Calculated properties

Heusler ScNi$_{2}$Al, substitutional zinc on the nickel site ($\mathrm{Zn_{Ni}}$), site fraction 1/16; DFT (PBEsol); energy of substitution 0.6 eV
D019 WCo$_{3}$, substitutional titanium on the tungsten site ($\mathrm{Ti_{W}}$), site fraction 1/6; r2SCAN meta-GGA; energy of substitution -1.2 eV
Ga5Al3As7Sb (space group Pm), Be substituting for Al (site 1 of 3), 1 in 6; r2SCAN+SOC (remark: doubtful: it includes the strain energy of another functional's geometry); energy of substitution 1.1 eV
Y3ScO6 (space group R-3), Ge substituting for Sc (site 1 of 2), 1 in 4; HSE06 hybrid DFT; energy of substitution 7.5 eV
hexagonal Sc$_{2}$S (space group P6$_{3}$mc, No. 186), substitutional nitrogen on the sulfur site ($\mathrm{N_{S}}$), site fraction 1/8; HSE06 hybrid DFT (remark: doubtful: the cell isn't fully relaxed); energy of substitution 0.3 eV
α′-Ag$_{3}$In (space group Pm$\bar{3}$m, No. 221), substitutional gallium on the indium site ($\mathrm{Ga_{In}}$), site fraction 1/8; HSE06 hybrid DFT; energy of substitution 0.3 eV
triclinic Ag$_{2}$CdZn$_{3}$Ga$_{2}$S$_{8}$ (space group P1, No. 1), substitutional chlorine on the sulfur site ($\mathrm{Cl_{S}}$) (site 2 of 8), site fraction 1/16; r2SCAN+D3(BJ)-ATM; energy of substitution 1.3 eV
orthorhombic TiRuSi (space group Pnma, No. 62), substitutional arsenic on the silicon site ($\mathrm{As_{Si}}$), site fraction 1/8; optB88-vdW (remark: doubtful: it includes the strain energy of another functional's geometry); energy of substitution 0.1 eV